| formula | space group | functional | bulk modulus B [GPa] |
|---|---|---|---|
| Sr4Te3S | P2/c | r²SCAN+rVV10 | 40 |
| HfAu4Zn | C2/m | r²SCAN | 148 |
| Cs2TlAlF6 | Fm-3m | r²SCAN | 43 |
| SrSc2Pd3 | P4/mmm | r²SCAN | 82 |
| Ti3O5 | P1 | r²SCAN+U | 180 |
| Ti2RhPd | P4/mmm | r²SCAN | 185 |
| Y2Mg17 | R-3m | r²SCAN | 41 |
| Sc2Mg8Ag | P4/mmm | r²SCAN | 46 |
| CaAl2Si2 | P6_3/mmc | r²SCAN | 65 |
| CrMo2Se4S2 | Pc | r²SCAN+rVV10 | 49 |
| Co2Sb3 | R-3c | r²SCAN | 111 |
| Mg2InBi | P21/m | r²SCAN+rVV10 | 42 |
| HfZr12In3 | P4/mmm | r²SCAN | 98 |
| CuSbTe | Pnma | r²SCAN+rVV10 | 55 |
| CaMnPtGe2 | I-4m2 | r²SCAN | 94 |
| Ca2ScS3 | P-3m1 | r²SCAN | 74 |